Computed values

low-density a-InGaZnO4 model with ρ = 5.53 g·cm⁻³, O atom (bonded to 1 Ga and 2 Zn; 3.55 Å from the defect) at interstitial H (charge -1; as a hydroxyl; nearest metals Zn at 2.4 Å, In at 2.5 Å, In at 2.5 Å, In at 2.6 Å and Ga at 2.9 Å) / HSE06 on r2SCAN geometries (remark: such values missed their lab check; a learned potential made the glass; it may ionize in a larger cell; metals trap two of the electrons, and in HSE06 such forms are almost never as stable as charge +1) / ¹⁷O quadrupolar coupling constant C_Q 5.63 MHz